{"compound": "NpZr3N6", "space_group": "R-3", "method": "r2SCAN", "me* in the ab plane [m0]": 1.4, "me* along c [m0]": 0.58}
{"compound": "C8HCsN4O2", "space_group": "P-1", "method": "r²SCAN+rVV10", "me* at 22° from [1−10] [m0]": 7.7, "me* at 4° from [110] [m0]": 22}
{"compound": "C14H14O2S2", "space_group": "C2/c", "method": "r²SCAN+rVV10", "me* at 12° from [10−1] [m0]": 13, "me* at 28° from [101] [m0]": 26, "electron effective mass along b [m0]": 36}
{"compound": "KCdIrCl6", "space_group": "P312", "method": "r²SCAN+rVV10", "me* in the ab plane [m0]": 5.3, "me* along c [m0]": 2.6}
{"compound": "Dy2S2ICl", "space_group": "Pmm2", "method": "r²SCAN+rVV10", "electron mass parallel to the a-axis [m0]": 0.43, "me* along c [m0]": 0.81, "electron effective mass along b [m0]": 1.9}
{"compound": "Rb3ZrS3", "space_group": "C2/m", "method": "r²SCAN+rVV10", "me* at 9° from [10−1] [m0]": 0.60, "electron effective mass along b [m0]": 0.71, "me* at 2° from [101] [m0]": 1.1}
{"compound": "K3NaCr2Br9", "space_group": "P-3m1", "method": "r²SCAN+U+rVV10", "me* in the ab plane [m0]": 0.52, "me* along c [m0]": 0.78}
{"compound": "C9H13Cl2NO2", "space_group": "P21", "method": "r²SCAN+rVV10", "electron effective mass along b [m0]": 2.5, "electron mass parallel to the a-axis [m0]": 7.0}
{"compound": "V4O3F9", "space_group": "P1", "method": "r²SCAN+U", "me* at 14° from [110] [m0]": 6.0, "me* at 17° from [1−10] [m0]": 16, "effective electron mass at 6° to the ab-plane normal [m0]": 25}
{"compound": "paraelectric SbSI", "space_group": "Pnma", "method": "r²SCAN+rVV10", "electron effective mass along b [m0]": 0.22, "me* along c [m0]": 0.37, "electron mass parallel to the a-axis [m0]": 2.3}
{"compound": "Sr2CrCl6", "space_group": "P21/c", "method": "r²SCAN+U+rVV10", "me* (12° from [001]) [m0]": 15, "electron effective mass along b [m0]": 30}
{"compound": "RbKVSe2S", "space_group": "C2/m", "method": "r²SCAN+rVV10", "me* at 15° from [101] [m0]": 1.3, "me* at 7° from [10−1] [m0]": 3.0, "electron effective mass along b [m0]": 4.8}
{"compound": "CuCdNp2O8", "space_group": "Cmmm", "method": "r2SCAN", "electron effective mass along b [m0]": 1.7, "electron mass parallel to the a-axis [m0]": 2.1}
{"compound": "Ba3Ga2SnO8", "space_group": "P-3m1", "method": "r2SCAN", "me* in the ab plane [m0]": 0.35, "me* along c [m0]": 0.54}
{"compound": "Zn3In2Te6", "space_group": "R3", "method": "r²SCAN+rVV10", "me* in the ab plane [m0]": 0.14, "me* along c [m0]": 0.25}
{"compound": "MgNi2O4", "space_group": "I41/amd", "method": "r²SCAN+U", "me* in the ab plane [m0]": 1.1, "me* along c [m0]": 2.2}
{"compound": "Na5FeCl8", "space_group": "Cmmm", "method": "r²SCAN+U+rVV10", "electron effective mass along b [m0]": 41}
{"compound": "Nb2WO6", "space_group": "P42/mnm", "method": "r²SCAN+U", "me* in the ab plane [m0]": 0.99, "me* along c [m0]": 1.3}
{"compound": "LiCuNpS3", "space_group": "Cmcm", "method": "r2SCAN", "electron mass parallel to the a-axis [m0]": 3.1, "electron effective mass along b [m0]": 13}
{"compound": "NaLiGeSe3", "space_group": "Cmcm", "method": "r²SCAN+rVV10", "electron mass parallel to the a-axis [m0]": 0.13, "me* along c [m0]": 0.46, "electron effective mass along b [m0]": 0.51}
{"compound": "Li8PuO6", "space_group": "R-3", "method": "r2SCAN", "me* in the ab plane [m0]": 12, "me* along c [m0]": 4.4}
{"compound": "Pu2P3N7", "space_group": "P21212", "method": "r2SCAN", "electron effective mass along b [m0]": 6.6, "me* along c [m0]": 11, "electron mass parallel to the a-axis [m0]": 42}
{"compound": "Tl3YI6", "space_group": "C2", "method": "r²SCAN+rVV10", "electron effective mass along b [m0]": 0.58, "me* at 8° from [10−1] [m0]": 0.62, "me* at 11° from [101] [m0]": 0.75}
{"compound": "C12H10N2PtS2", "space_group": "C2/c", "method": "r²SCAN+rVV10", "effective electron mass at 5° to the a* axis [m0]": 3.2, "electron effective mass along b [m0]": 5.9, "me* (5° from [001]) [m0]": 31}
{"compound": "Ca2Mg2As2O", "space_group": "I4/mmm", "method": "r2SCAN", "me* in the ab plane [m0]": 0.18, "me* along c [m0]": 1.6}
{"compound": "Na3Ca3AlSb4", "space_group": "P63mc", "method": "r²SCAN+rVV10", "me* in the ab plane [m0]": 0.41, "me* along c [m0]": 0.60}
{"compound": "MgSiSe3", "space_group": "P21/c", "method": "r²SCAN+rVV10", "effective electron mass at 10° to the ab-plane normal [m0]": 0.40, "electron effective mass along b [m0]": 1.8, "electron mass 10° off the a-axis [m0]": 2.0}
{"compound": "KNaRuO4", "space_group": "P21/m", "method": "r2SCAN", "electron mass parallel to the a-axis [m0]": 20, "electron effective mass along b [m0]": 21}
{"compound": "Ba3ZnNp2O9", "space_group": "P-3m1", "method": "r2SCAN", "me* in the ab plane [m0]": 3.1, "me* along c [m0]": 12}
{"compound": "Mg(XeF2)2(AsF6)2", "space_group": "Pbam", "method": "r²SCAN+rVV10", "electron mass parallel to the a-axis [m0]": 2.9, "electron effective mass along b [m0]": 6.2, "me* along c [m0]": 11}
{"compound": "Ra3HgTa2O9", "space_group": "P-3m1", "method": "r2SCAN", "me* in the ab plane [m0]": 0.71, "me* along c [m0]": 0.82}
{"compound": "KGe (potassium monogermanide)", "space_group": "I41/acd", "method": "r2SCAN", "me* in the ab plane [m0]": 0.36, "me* along c [m0]": 0.43}